A Te substitutional on I (site 2 of 2) in β-BiI [#12] (1 out of 12) was studied in r2SCAN+D3(BJ) (remark: doubtful: the moment doesn't fit the electron count, so bands are partly filled on this k-mesh), where its net magnetic moment of the simulation cell (spin only) equals 0.500 μB and its largest atomic spin magnetic moment equals 0.174 μB.

TiHfNO [#160] was studied in DFT-LDA, where its DOS within ~0.4 eV of E_F equals 0.411 states/eV per atom.

Al2V3TiC2 [#156] was studied in DFT (PBEsol) (remark: without LO-TO splitting), where its ω_max(Γ) equals 714 cm-1.

Within DFT (PBEsol), the (110) surface plane of Al2CuRu [#67] (d_slab = 6.4 Å) is found to have a DOS within ~0.2 eV of E_F of 0.509 states/eV per atom.